Simulation summary

1. CuPt-ordered Ga0.5Al0.5As: strained cells' levels (r2SCAN, without spin-orbit coupling) holes' deformation potential 2.8 eV
2. orthorhombic ZnGaON (space group Pmc21, orthorhombic): strained cells' levels (r2SCAN, without spin-orbit coupling) holes' deformation potential 2.9 eV